Simulation summary

Q: What does r²SCAN on r²SCAN+rVV10 geometries give for a surface W atom (bonded to H and 10 W; level with the adsorbate-free surface's top heavy atom; one of 2 alike) beside the adsorbed product of the step B2H6 → H* + B2H5* (B2H6 dissociates at its B-H bond) on bare W(110) (coverage 0.88 per nm²) (remark: the product may have lower forms)?
A: The Bader charge of W (ground state) is 0.13 e, the Bader charge of W (with the core hole, counting its charge) is -0.45 e and the range of the initial-state W 4f7/2 shifts over the like atoms (highest less lowest) is 0.07 eV.